{"compound": "Ba4Si2Se7S", "space_group": "Pm", "method": "rev-vdW-DF2", "remark": "doubtful", "hole effective mass (harmonic mean over directions) [m0]": 0.545}
{"compound": "CsK2LiCl4", "space_group": "#65", "method": "rev-vdW-DF2", "remark": "doubtful: the cell and its end members may not have kept one structure", "mixing enthalpy with respect to Cmmm CsK3Cl4 and Cmmm CsLi3Cl4 [meV per atom]": -9.489}
{"compound": "KBiZr2O6", "space_group": "P4mm", "method": "DFT (r2SCAN)", "lowest zone-centre optic mode frequency (negative when imaginary) [1/cm]": -40.93}
{"compound": "Pt2AgAu5", "space_group": "I4/mmm", "system": "-1% uniaxial strain along [110]", "method": "DFT (LDA)", "DOS near E_F (about ±0.2 eV) [states/eV per atom]": 0.437}